First-principles data

HSE06 predicts that the Y–La complex (Y_Hf–La_Hf) in ordered Hf0.5Zr0.5O2 (Pc) (polar orthorhombic phase, Hf and Zr in alternate (001) planes, charge -1, spin 1/2, about C1 symmetry, nucleus: O with 1 O at 2.13 Å, 1 Hf at 2.19 Å, 2 Zr at 2.19 to 2.28 Å and 1 Y at 2.38 Å, 2.13 Å from the atom with the most spin) (remark: this charge is never the stable one) has a PAW-sphere p spin population of the atom of 0.326 electrons. HSE06 predicts that the Si–Si complex (Si_Y–Si_Y) in bixbyite O3Y2 (charge +1, spin 1/2, on the Y site with 6 O at a mean 2.28 Å and the Y site with 6 O at a mean 2.28 Å, about C1 symmetry, nucleus: O with 1 Si at 1.66 Å and 3 Y at 2.56 to 2.81 Å, 2.56 Å from the atom with the most spin) (remark: this charge is never the stable one) has a PAW-sphere p spin population of the atom of 0.005 electrons. HSE06 gives the Si–Si complex (Si_B–Si_B) in c-BN (charge +1, spin 1/2, about C2v symmetry, nucleus: N with 2 B at 1.52 Å and 2 Si at 1.71 Å, 1.71 Å from the atom with the most spin) a PAW-sphere p spin population of the atom of 0.046 electrons. HSE06 gives N on O's site next to N on O's site in α-quartz GeO2 (P3121) (charge +1, spin 1/2, about C1 symmetry, nucleus: O with 2 Ge at 1.72 to 1.75 Å, 3.66 Å from the atom with the most spin) a PAW-sphere p spin population of the atom of 0.007 electrons. HSE06 predicts that Tc on Zr's site in monoclinic ZrO2 (P21/c) (charge +1, spin 1, about C1 symmetry, nucleus: O with 1 Tc at 2.00 Å and 2 Zr at 2.10 to 2.11 Å, 2.0 Å from the atom with the most spin) has a PAW-sphere p spin population of the atom of 0.015 electrons. HSE06 predicts that Hg on Sn's site in rutile SnO2 (P42/mnm) (charge +1, spin 1/2, about C2h symmetry, nucleus: O with 1 Hg at 2.04 Å and 2 Sn at 2.11 Å, 3.01 Å from the atom with the most spin, mean of 2 alike) has a PAW-sphere p spin population of the atom of 0.029 electrons. HSE06 predicts that the N–Ga complex (N_O–Ga_Al) in theta-Al2O3 (charge 0, spin 1/2, on the Al site with 4 O at a mean 1.77 Å and the O site with 3 Al at a mean 1.79 Å, about C1 symmetry, nucleus: O with 3 Al at 1.76 to 1.89 Å, 2.6 Å from the atom with the most spin) has a PAW-sphere p spin population of the atom of 0.046 electrons. HSE06 predicts that the Cu–Ge complex (Cu_i–Ge_Si) in α-quartz O2Si (P3221) (charge +2, spin 1/2, about C1 symmetry, nucleus: O with 1 Si at 1.68 Å, 1 Ge at 1.81 Å and 1 Cu at 1.88 Å, 1.88 Å from the atom with the most spin) has a PAW-sphere p spin population of the atom of 0.047 electrons. HSE06 gives Sn on Hf's site next to Sn on Hf's site in monoclinic HfO2 (P21/c) (charge +1, spin 1/2, about C1 symmetry, nucleus: O with 3 Hf at 2.03 to 2.16 Å, 2.83 Å from the atom with the most spin) a PAW-sphere p spin population of the atom of 0.039 electrons. HSE06 predicts that La on the Hf site (La_Hf) in HfO4Si (I41/amd) (charge 0, spin 1/2, about C1 symmetry, nucleus: O with 1 Si at 1.65 Å and 1 Hf at 2.09 Å, with the most spin) (remark: the defect's images may have set the spin's place) has a PAW-sphere p spin population of the atom of 0.478 electrons. HSE06 predicts that Ge on Al's site next to Ti on Al's site in wurtzite AlN (P63mc) (charge -1, spin 1/2, about Cs symmetry, nucleus: N with 3 Al at 1.86 to 1.88 Å and 1 Ti at 2.06 Å, 2.06 Å from the atom with the most spin, mean of 2 alike) has a PAW-sphere p spin population of the atom of 0.004 electrons. HSE06 gives Pt on Ti's site in rutile TiO2 (P42/mnm) (charge +2, spin 1, about C1 symmetry, nucleus: O with 1 Pt at 1.96 Å and 2 Ti at 1.97 to 1.99 Å, 2.52 Å from the atom with the most spin, mean of 2 alike) a PAW-sphere p spin population of the atom of 0.045 electrons. HSE06 gives the Be–Li complex (Be_i–Li_Ga) in wurtzite GaN (P63mc) (charge +1, spin 1/2, about Cs symmetry, nucleus: N with 4 Ga at 1.94 to 1.95 Å, 2.97 Å from the atom with the most spin, mean of 2 alike) a PAW-sphere p spin population of the atom of 0.036 electrons. HSE06 gives Be on Si's site next to P on Si's site in 4H-SiC (P63mc) (4H polytype, charge 0, spin 1/2, on the hexagonal site of Si and the quasi-cubic site of Si, about C1 symmetry, nucleus: Be with 3 C at 1.81 to 1.87 Å, part of the defect, 2.28 Å from the atom with the most spin) a PAW-sphere p spin population of the atom of 0.021 electrons. HSE06 gives the H–Li complex (H_i–Li_Ga) in monoclinic Ga2O3 (charge +1, spin 1, on the Ga site with 4 O at a mean 1.84 Å, about Cs symmetry, nucleus: O with 1 Li at 1.88 Å and 2 Ga at 1.89 to 2.00 Å, with the most spin, mean of 2 alike) a PAW-sphere p spin population of the atom of 0.651 electrons. HSE06 gives the Ge–Ge complex (Ge_La–Ge_La) in A-type La2O3 (charge -1, spin 1/2, about C1 symmetry, nucleus: O with 1 Ge at 1.82 Å and 3 La at 2.51 to 2.74 Å, 1.82 Å from the atom with the most spin) (remark: this charge is never the stable one) a PAW-sphere p spin population of the atom of 0.088 electrons. HSE06 predicts that the O–Al complex (O_N–Al_Si) in N2OSi2 (Cmc21) (charge +1, spin 1/2, about C1 symmetry, nucleus: O with 2 Si at 1.61 to 1.64 Å, 2.72 Å from the atom with the most spin) has a PAW-sphere p spin population of the atom of 0.026 electrons. HSE06 predicts that Pb on the Mg site (Pb_Mg) in B1 MgO (charge +1, spin 1/2, about Oh symmetry, nucleus: O with 5 Mg at 2.02 to 2.16 Å and 1 Pb at 2.24 Å, 2.24 Å from the atom with the most spin, mean of 6 alike) has a PAW-sphere p spin population of the atom of 0.091 electrons. HSE06 predicts that the Ti–Si complex (Ti_Si–Si_N) in β-N4Si3 (P63/m) (charge +3, spin 1, on the N site with 3 Si at a mean 1.74 Å, about Cs symmetry, nucleus: N with 3 Si at 1.74 to 1.78 Å and 1 Ti at 2.59 Å, 2.59 Å from the atom with the most spin, mean of 2 alike) has a PAW-sphere p spin population of the atom of 0.002 electrons. HSE06 gives Al on Ti's site next to interstitial H in tetragonal SrTiO3 (I4/mcm) (charge +1, spin 1/2, about C1 symmetry, nucleus: O with 1 H at 1.82 Å, 1 Al at 1.89 Å, 1 Ti at 2.22 Å and 3 Sr at 2.71 to 2.86 Å, 2.37 Å from the atom with the most spin) (remark: some of the distortion may be the host's own) a PAW-sphere p spin population of the atom of 0.354 electrons.